First-principles data

formula & space group & system & functional & remark & Fermi velocity averaged over the Fermi surface [×10⁵ m/s] \\
\hline
Ba$_3$Ge$_2$N$_2$ & P2$_1$/m & r2SCAN-relaxed structure, b < a < c & DFT (PBEsol) & without dispersion, so weakly bound layers or chains may lie too far apart & 4.07 \\
Ca3Ir4Si4 & I-43m & r2SCAN structure & DFT (PBEsol) & - & 3.08 \\
NbNiGe & Pnma & r2SCAN-relaxed structure, b < a < c & DFT (PBEsol) & - & 2.59 \\
BaIr2In9 & P6/mmm & r2SCAN structure & LAK & - & 7.28 \\
AuGa & Pnma & r2SCAN-relaxed structure, b < a < c & DFT (PBEsol) & - & 10.5 \\
LaPt & Cmcm & at the r2SCAN equilibrium geometry, lattice constants ordered a < c < b & r2SCAN meta-GGA & - & 6.39 \\
Ba$_2$Bi$_3$ & Immm & r2SCAN-relaxed structure, a < b < c & r2SCAN meta-GGA & without dispersion, so weakly bound layers or chains may lie too far apart & 7.57 \\
Al$_2$NiSc & Cmcm & at the r2SCAN equilibrium geometry, lattice constants ordered a < c < b & DFT (PBEsol) & - & 4.91 \\
RuAl$_6$ & Cmcm & r2SCAN-relaxed structure, b < a < c & r2SCAN + spin-orbit coupling & - & 5.63 \\
Zr$_5$Pb$_3$Si & P6$_3$/mcm & cell and coordinates from the r²SCAN meta-GGA & r2SCAN + spin-orbit coupling & - & 3.19 \\
L12 Al3Sc & Pm-3m & r2SCAN structure & HSE06 hybrid DFT & - & 10.6 \\
silver bismuthate (AgBiO$_3$) & R$\bar{3}$ & cell and coordinates from the r²SCAN meta-GGA & HSE06 hybrid DFT & its Fermi surface is small, so slight doping could change this greatly; this method found a gap on its coarse mesh, which may be false & 3.66 \\
MnP-type palladium monogermanide & Pnma & r2SCAN-relaxed structure, b < a < c & LAK & - & 8.45 \\